DFT results

monoclinic ZrCrAgS4 (P2_1/m) was studied in r2SCAN, where its saturation magnetization equals 0.24 T and its P(E_F) equals 43 %. Within r2SCAN, orthorhombic NiCrB3 (Cmcm) is found to have an electric field gradient (EFG) V_zz at chromium nuclei of 1.68 ×10²¹ V/m², an EFG asymmetry (Cr) of 0.77, a modulus of the chromium nuclear quadrupole coupling e²Qq/h of 6.08 MHz, a highest ν_NQR(Cr) of 3.33 MHz, an electric field gradient (EFG) V_zz at nickel nuclei of 3.48 ×10²¹ V/m² and an EFG asymmetry (Ni) of 0.51. Within r²SCAN+rVV10, orthorhombic C3H7NO2 (P2_12_12_1) is found to have a number of 2p electrons per carbon atom in filled states of 2.6, a band center ε_2p − E_VBM of occupied C states of -4.96 eV, a number of 1s electrons per hydrogen atom in filled states of 0.6, a band center ε_1s − E_VBM of occupied H states of -5.63 eV, a number of 2p electrons per oxygen atom in filled states of 4.7 and a band center ε_2p − E_VBM of occupied O states of -2.31 eV. Within r²SCAN+rVV10, triclinic C8H12O3 (P-1) is found to have an electron DOS effective mass of 18 m_0, a 300 K effective density of conduction-band states N_C of 2e+21 per cm³, an E_CB2 − E_CB1 of 0.00 eV, a valence-band hole effective mass of 10 m_0, a density of states effective mass of holes of 9.6 m_0 and a 300 K effective density of valence-band states N_V of 7.4e+20 per cm³. rhombohedral Sn2Nb3Hf3 (R32) was studied in r2SCAN, where its electric field gradient (EFG) V_zz at hafnium nuclei equals 3.99 ×10²¹ V/m², its EFG asymmetry (Hf) equals 0.06, its modulus of the hafnium nuclear quadrupole coupling e²Qq/h equals 325 MHz, its highest ν_NQR(Hf) equals 69.6 MHz, its electric field gradient (EFG) V_zz at niobium nuclei equals 7.24 ×10²¹ V/m² and its EFG asymmetry (Nb) equals 0.07. Within r2SCAN, trigonal PdZnMgF6 (P-31c) is found to have an energy separation to the next valence band of the same spin of 0.00 eV. Within r2SCAN, the 119Sn Mössbauer resonance in orthorhombic Sn3CuCa (Cmmm) is found to have an average Mössbauer isomer shift (IS) referenced to CaSnO3 or SnO2 of 2.04 mm/s. tetragonal NiFeYP2 (I-4m2) was studied in r2SCAN, where its plasma frequency ω_p equals 4.16 eV, its square root of the mean-square Fermi velocity equals 5.27 ×10⁵ m/s, its ρλ equals 15.5 ×10⁻¹⁶ Ω m², its lowest plasma frequency ω_p equals 3.93 eV, its largest principal value of ω_p equals 4.60 eV and its ρλ along the most favorable axis equals 12.9 ×10⁻¹⁶ Ω m². Within r2SCAN, rhombohedral Sn2NbTa4 (R-3m) is found to have an electronic DOS at the Fermi energy of 0.65 per eV per atom. Hf2TiZn (P4/mmm) was studied in r2SCAN, where its spectral position of the reflectivity minimum equals 720 nm and its dip reflectance equals 46 %. monoclinic BaLiCsP2O7 (P2_1/c) was studied in r2SCAN, where its formation enthalpy equals -2.7 eV atom⁻¹. monoclinic SnSeS (C2/m) was studied in r²SCAN+rVV10, where its mean net atomic charge of Sn from Bader analysis equals 1.54 e, its mean net atomic charge of Se from Bader analysis equals -0.68 e and its mean net atomic charge of S from Bader analysis equals -0.86 e. Within r²SCAN+rVV10, rhombohedral C2H3O3PPb (R-3) is found to have a mean net atomic charge of Pb from Bader analysis of 1.50 e, a mean net atomic charge of H from Bader analysis of 0.05 e, a mean net atomic charge of C from Bader analysis of -0.40 e, a mean net atomic charge of P from Bader analysis of 3.70 e and a mean net atomic charge of O from Bader analysis of -1.52 e. Within r2SCAN, tetragonal Mo2W5V (I4/mmm) is found to have a stiffness coefficient c11 of 519 GPa, a stiffness coefficient c12 of 185 GPa, a stiffness coefficient c13 of 184 GPa, a stiffness coefficient c33 of 518 GPa, a stiffness coefficient c44 of 124 GPa and a stiffness coefficient c66 of 124 GPa. orthorhombic NiNbB2 (Pnma) was studied in r2SCAN, where its electric field gradient (EFG) V_zz at niobium nuclei equals 2.60 ×10²¹ V/m², its EFG asymmetry (Nb) equals 0.08, its modulus of the niobium nuclear quadrupole coupling e²Qq/h equals 20.1 MHz, its highest ν_NQR(Nb) equals 3.35 MHz, its electric field gradient (EFG) V_zz at nickel nuclei equals -0.65 ×10²¹ V/m² and its EFG asymmetry (Ni) equals 0.28. Within r2SCAN, tetragonal PdCdF4 (I4/mcm) is found to have an electron DOS effective mass of 8.5 m_0, a 300 K effective density of conduction-band states N_C of 6.2e+20 per cm³, an E_CB2 − E_CB1 of 0.00 eV, a valence-band hole effective mass of 11 m_0, a density of states effective mass of holes of 15 m_0 and a 300 K effective density of valence-band states N_V of 1.4e+21 per cm³. hexagonal In3Pd2Sc3 (P-62m) was studied in r2SCAN, where its electric field gradient (EFG) V_zz at scandium nuclei equals 2.60 ×10²¹ V/m², its EFG asymmetry (Sc) equals 0.32, its modulus of the scandium nuclear quadrupole coupling e²Qq/h equals 13.8 MHz, its highest ν_NQR(Sc) equals 2.93 MHz, its electric field gradient (EFG) V_zz at palladium nuclei equals 9.06 ×10²¹ V/m² and its EFG asymmetry (Pd) equals 0.00. Within r2SCAN, orthorhombic SnAg (Cmcm) is found to have a free-carrier plasma energy without interband screening of 7.56 eV, a lowest principal unscreened plasma frequency of 7.25 eV, a position of the lowest plasmon resonance of 10.96 eV, a quasi-static Q_LSPR (−ε_1/ε_2) at 633 nm of 1.0, a percentage of solar radiation absorbed by an opaque slab of 22 % and a visible light transmittance of a 10 nm film of 18 %. orthorhombic ordered La2AsSe0.5S0.5 (Imma) was studied in r²SCAN+rVV10, where its electronic DOS at the Fermi energy equals 0.39 per eV per atom. Hf3Se2 (I4/mmm) was studied in r²SCAN+rVV10, where its intensity reflection coefficient at 450 nm equals 35 %, its intensity reflection coefficient at 550 nm equals 35 %, its intensity reflection coefficient at 633 nm equals 41 % and its intensity reflection coefficient at 650 nm equals 41 %. Within r2SCAN, tetragonal InAg2Sc2 (P4/mbm) is found to have a number of 5p electrons per indium atom in filled states of 2.7 and a centre of gravity of the occupied In 5p states with respect to the Fermi energy of -2.36 eV. Within r2SCAN, the 57Fe Mössbauer resonance in monoclinic BiFe2Nb2Sb (Pm) is found to have a ⟨δ⟩ relative to α-Fe of 0.08 mm/s. Within r²SCAN+rVV10, rhombohedral Mo6YTe8 (R-3) is found to have an electronic DOS at the Fermi energy of 0.55 per eV per atom. Y2CH2 (P-3m1) was studied in r2SCAN, where its plasma frequency ω_p equals 1.19 eV, its square root of the mean-square Fermi velocity equals 3.58 ×10⁵ m/s, its ρλ equals 141 ×10⁻¹⁶ Ω m², its lowest plasma frequency ω_p equals 1.10 eV, its largest principal value of ω_p equals 1.34 eV and its ρλ along the most favorable axis equals 113 ×10⁻¹⁶ Ω m².